Simulation summary

| Compound | Space group | System | Theory | Remark | Surface energy [J/m2] |
|---|---|---|---|---|---|
| monoclinic Ti2Te3(100) | C2/m, no. 12 | 18.0 Å film | HSE | doubtful: it includes the strain energy of another functional's geometry | 0.1 |
| MgLaPd2Ge2 | P-3m1 | (10-10) surface, 3.7 Å film | HSE | doubtful: it includes the strain energy of another functional's geometry | 1.3 |